Simulation summary

[transition-state theory on rev-vdW-DF2//r²SCAN+rVV10] amorphous SiO2 with 4.1×10¹⁴ OH/cm², reaction O-H* + Ru(cymene)(chd) → O-Ru(chd)(cymene·H)* (Ru(cymene)(chd) = (1,3-cyclohexadiene)(p-cymene)ruthenium) at a full inhibitor layer of acetic acid (bound by AcOH + OH* → C2H3O2* + H2O; 3.4 per nm²), 10 Pa gas pressure, 1.45 nm² cell (remark: not checked against measurements; an unconfirmed saddle; one patch of a glass that a learned potential made; the product can fall back, so it assumes a further step that takes 1 s; the slab has a lower form; with estimated vibrations): lg(r_net / s⁻¹) per site, competing pathways excluded, T = 150 °C = -33.9, lg(r_net / s⁻¹) per site, competing pathways excluded, T = 250 °C = -30.6, lg(r_net / s⁻¹) per site, competing pathways excluded, T = 350 °C = -28.3